Computed values

| crystal | case | functional | remark | thermochemical threshold energy at 0 K [eV] |
|---|---|---|---|---|
| gas-phase dissociative electron attachment e⁻ + CHF=CH → CHF + CH⁻ | parent molecule: 2-fluorovinyl radical | r2SCAN-D4//ωB97X-D3(BJ) | not checked against measurements | 5.24 |
| TaCl⁺ + OH + 2e⁻ channel in electron ionization of gas-phase TaCl(OH) | - | r2SCAN-D4//ωB97X-D3(BJ) | not checked against measurements; a ground state's spin is unsure | 13.04 |
| gas-phase ion-pair formation e⁻ + InMe(SH) → InMe⁺ + SH⁻ + e⁻ | - | B2GP-PLYP-D3(BJ)//ωB97X-D3(BJ) | not checked against measurements | 6.93 |
| gas-phase dissociative ionization e⁻ + Ta(NtBu)F2 → Ta(NtBu)F⁺ + F + 2 e⁻ | - | ωB97M-V//ωB97X-D3(BJ) | not checked against measurements | 13.76 |
| reaction FeBr2(CO)(g) + e⁻ → FeBr(CO)⁻(g) + Br(g) | - | B2GP-PLYP-D3(BJ)//ωB97X-D3(BJ) | not checked against measurements | 1.66 |
| gas-phase ion-pair dissociation e⁻ + Nb(O)H → NbH⁺ + O⁻ + e⁻ | - | ωB97M-V//ωB97X-D3(BJ) | not checked against measurements; unsure, as CCSD(T) disagrees | 12.94 |
| electron-induced heterolysis TaO(NH2)3 → TaO(NH2)2⁺ + NH2⁻ in the gas phase | - | r2SCAN-D4//ωB97X-D3(BJ) | not checked against measurements | 10.84 |
| gas-phase dissociative electron attachment e⁻ + InMe(O2CH) → In(O2CH) + CH3⁻ | - | PBE0-D3(BJ)//ωB97X-D3(BJ) | not checked against measurements | 0.81 |